With PBEsol, we obtain for P_Be in wurtzite BeO (charge state +3) (remark: from a small supercell, whose images affect the defect strongly) a P-O bond length (4 nearest O atoms) of 1.56 Å.
With HSE06, we obtain for P_O in zinc indium gallium oxide (ZnInGaO4) (R3m) (ordered approximation, O position with 3 Ga + 1 Zn in the first coordination shell, net defect charge +1, P off-site in the optimized geometry) (remark: its small supercell probably lowers the symmetry) an interatomic distance between P and the closest of the oxygen atoms neighboring it or its unrelaxed position of 1.65 Å, a stretching constant k(P–O) for the nearest O among atoms neighboring P or its starting site of 20.9 eV/Å², an interatomic distance between P and the closest of the gallium atoms neighboring it or its unrelaxed position of 2.14 Å, a stretching constant k(P–Ga) for the nearest Ga among atoms neighboring P or its starting site of 17.3 eV/Å², a distance r(P–Ga) for the 2nd to 3rd nearest of the Ga atoms adjacent to P or to its site before relaxation of 2.27 Å and a k_stretch(P–Ga) for the 2nd–3rd nearest Ga neighbouring P or its starting site of 10.4 eV/Å².